Computed values

Crystal	Space group	Case	Method	Remark	∂E^f/∂ε_biax, (001) plane, tensile ε > 0, q = +1, EF = VBM [meV/%]	Formation energy change per unit tensile strain under [100] uniaxial stress, q = +1, EF at the valence band maximum [meV/%]
α-Al2O3	No. 167	point defect Cr_Al, in its lowest form at each charge	DD-r²SCAN	the supercell may bias an open shell's anisotropy; not checked against measurements	32	11